V3Si (space group Pm-3n), randomly placed Si atoms on V sites, 6.2 per 100 lattice sites, or 8% of the V sites / DFT-PBEsol / shortest distance from Si to the nearest Si: 2.33 Å / shortest distance from Si to the nearest V: 2.32 Å / shortest distance from V to the nearest V: 2.24 Å
dinickel silicide (space group Pnma), antisite disorder, long-range order parameter 0.74, where 1 is ordered and 0 random / DFT-PBEsol (remark: a cell changed shape, which a film might not allow) / shortest distance from Si to the nearest Si: 2.42 Å / shortest distance from Si to the nearest Ni: 2.22 Å / shortest distance from Ni to the nearest Ni: 2.35 Å
Ti₈₀Si₂₀ (amorphous), melt-quenched / DFT-PBEsol (remark: a learned potential made the glass) / shortest distance from Si to the nearest Si: 2.43 Å / shortest distance from Si to the nearest Ti: 2.45 Å / shortest distance from Ti to the nearest Ti: 2.35 Å
dimolybdenum nitride (space group I4₁/amd), randomly placed Si atoms on Mo sites, 3.1 per 100 lattice sites, or 5% of the Mo sites / DFT-PBEsol (remark: the perfect host distorts too; even the perfect host changes shape in PBEsol, so it may not keep this structure) / shortest distance from Si to the nearest Si: 2.69 Å / shortest distance from Si to the nearest N: 1.77 Å / shortest distance from Si to the nearest Mo: 2.46 Å / shortest distance from N to the nearest N: 2.51 Å / shortest distance from N to the nearest Mo: 2.03 Å / shortest distance from Mo to the nearest Mo: 2.60 Å
zirconium monosilicide (space group Cmcm), antisite disorder, long-range order parameter 0.75, where 1 is ordered and 0 random / DFT-PBEsol (remark: the lattice partly rebuilt itself on relaxing; a cell changed shape, which a film might not allow) / shortest distance from Si to the nearest Si: 2.25 Å / shortest distance from Si to the nearest Zr: 2.47 Å / shortest distance from Zr to the nearest Zr: 2.56 Å
Zr2Si (space group I4/mcm), randomly placed Si vacancies, 6.2 per 100 lattice sites, or 19% of the Si sites / DFT-PBEsol / shortest distance from Si to the nearest Si: 2.51 Å / shortest distance from Si to the nearest Zr: 2.72 Å / shortest distance from Zr to the nearest Zr: 2.83 Å
iridium monosilicide (space group Pnma), randomly placed Ir atoms on Si sites, 12.0 per 100 lattice sites, or 24% of the Si sites / DFT-PBEsol (remark: many defects may have changed form on relaxing; a cell changed shape, which a film might not allow) / shortest distance from Si to the nearest Si: 2.53 Å / shortest distance from Si to the nearest Ir: 2.30 Å / shortest distance from Ir to the nearest Ir: 2.47 Å
Mo3Si (space group Pm-3n), randomly placed Si vacancies, 6.2 per 100 lattice sites, or 25% of the Si sites / DFT-PBEsol / shortest distance from Si to the nearest Si: 4.09 Å / shortest distance from Si to the nearest Mo: 2.66 Å / shortest distance from Mo to the nearest Mo: 2.31 Å
pentatitanium trisilicide (space group P6₃/mcm), randomly placed Si vacancies, 6.2 per 100 lattice sites, or 17% of the Si sites / DFT-PBEsol / shortest distance from Si to the nearest Si: 2.77 Å / shortest distance from Si to the nearest Ti: 2.47 Å / shortest distance from Ti to the nearest Ti: 2.40 Å
diplatinum silicide (space group I4/mmm), randomly placed Si atoms on Pt sites, 6.1 per 100 lattice sites, or 9% of the Pt sites / DFT-PBEsol (remark: even the perfect host changes shape in PBEsol, so it may not keep this structure; many defects may have changed form on relaxing; a cell changed shape, which a film might not allow) / shortest distance from Si to the nearest Si: 2.33 Å / shortest distance from Si to the nearest Pt: 2.35 Å / shortest distance from Pt to the nearest Pt: 2.73 Å
iridium (space group Fm3̄m), randomly placed Si atoms on Ir sites, 5.8 per 100 lattice sites / DFT-PBEsol / shortest distance from Si to the nearest Si: 2.91 Å / shortest distance from Si to the nearest Ir: 2.47 Å / shortest distance from Ir to the nearest Ir: 2.61 Å
titanium monosilicide (space group Pnma), antisite disorder, long-range order parameter 0.75, where 1 is ordered and 0 random / DFT-PBEsol (remark: the lattice partly rebuilt itself on relaxing; a cell changed shape, which a film might not allow) / shortest distance from Si to the nearest Si: 2.30 Å / shortest distance from Si to the nearest Ti: 2.37 Å / shortest distance from Ti to the nearest Ti: 2.46 Å
palladium silicide (space group P6̄2m), randomly placed Si atoms on Pd sites, 12.2 per 100 lattice sites, or 18% of the Pd sites / DFT-PBEsol (remark: the lattice partly rebuilt itself on relaxing; a cell changed shape, which a film might not allow) / shortest distance from Si to the nearest Si: 2.31 Å / shortest distance from Si to the nearest Pd: 2.32 Å / shortest distance from Pd to the nearest Pd: 2.63 Å